Calculated properties

ωB97M-V/SMD//B3LYP-D4 with no outer waters run on [VOF(OH)₂] in water, tetrahedral, spin multiplicity 1 finished: Wiberg bond order from V to F = 0.71, Wiberg bond order from V to oxo = 2.04, Wiberg bond order from V to hydroxide = 1.01